Simulation summary

AsLi<sub>2</sub>PSe<sub>4</sub> (space group Cm) by PBEsol -> energy relative to the composition-weighted average of LiAsSe<sub>2</sub> and LiPSe<sub>2</sub> in their C2/m forms -1.592 meV per atom
GeO<sub>4</sub>Sn (space group I-4m2) by PBE -> length of lattice vector a 3.921 Å, c-axis lattice parameter 9.817 Å
Al2NP (space group P3m1), (11-20) surface, 3.5 Å film by PBEsol -> EA 3.18 eV
VCo<sub>3</sub>N (vanadium cobalt nitride) (space group Pm-3m) by PBE -> net spin moment 0.92 μ_B/atom